First-principles data

[RPBE on rescaled r2SCAN geometries] molybdenum in Im-3m, unsupported (100) film with a thickness of 1.42 nm, made, 9-atomic-layer film with current flowing along [001] at 300 K (remark: not checked against measurements): conductance per unit width in the ballistic limit = 17.7 G₀/nm, Sharvin conductance per unit area = 0.959 ×10¹⁵ S/m², ballistic conductance per area normalized to the bulk value = 0.769, σ/σ_bulk (same constant τ) = 0.427
[PBEsol on rescaled r2SCAN geometries] iridium in Fm-3m, unsupported (111) film with a thickness of 0.22 nm, made, 1 atom thick, at 300 K, current in the [10-1] direction (remark: not checked against measurements; the relaxation wasn't fully converged): conductance per unit width in the ballistic limit = 10.3 G₀/nm, Sharvin conductance per unit area = 3.60 ×10¹⁵ S/m², ballistic conductance per area normalized to the bulk value = 1.76, σ/σ_bulk (same constant τ) = 1.59, ratio of majority-spin to total ballistic conductance = 35 %